DFT results

When LiCuF4 [I4/mcm, tetragonal] is calculated with r2SCAN+rVV10, the mass per unit volume is 3.97 g/cm3, the energy relative to competing phases is 93 meV per atom and the E_coh is 3.68 eV/atom.
We ran DFT (r2SCAN) on ScNiOsH6 [F-43m] and found that its mass per unit volume is 7.08 g/cm3 and its E_coh is 3.65 eV/atom.
When KCl3 [Pnnm] is calculated with r2SCAN+rVV10, the mass per unit volume is 2.15 g/cm3, the energy relative to competing phases is 19 meV per atom and the E_coh is 2.48 eV/atom.
When TiNb2 [Fmmm, orthorhombic] is calculated with DFT (r2SCAN), the mass per unit volume is 7.29 g/cm3, the E_coh is 5.82 eV/atom and the N(EF) is 1.254 per eV per atom.
We ran r2SCAN+rVV10 on La3CuCl3 [Pm-3m] and found that its mass per unit volume is 4.79 g/cm3, its E_coh is 4.65 eV/atom and its N(EF) is 0.902 per eV per atom.
When Sb2(AsO4)(PO4) [P2_1/m, monoclinic] is calculated with DFT (r2SCAN), the mass per unit volume is 4.50 g/cm3, the energy relative to competing phases is 18 meV per atom and the E_coh is 4.53 eV/atom.
When La2Cu [C2/m, monoclinic] is calculated with DFT (r2SCAN), the mass per unit volume is 6.49 g/cm3, the E_coh is 4.01 eV/atom and the N(EF) is 0.957 per eV per atom.
We ran r2SCAN+rVV10 on K3Al2As3 [P21/m] and found that its mass per unit volume is 3.02 g/cm3, its energy relative to competing phases is -71 meV per atom and its E_coh is 3.15 eV/atom.